{"formula": "LiNaSO4", "sg": "I-4", "xc": "r2SCAN+D3(BJ)", "static ε_r": 4.3}
{"formula": "GeSi2", "sg": "C2/m, No. 12", "xc": "DFT (PBEsol)", "lowest optical-branch frequency at the BZ center (negative for an imaginary mode) [cm⁻¹]": 99.16, "directionally averaged lattice thermal conductivity κ_L at room temperature [W m⁻¹ K⁻¹]": 46.02, "direction-averaged lattice contribution to the thermal conductivity at room temperature with every element isotopically pure [W m⁻¹ K⁻¹]": 51.23}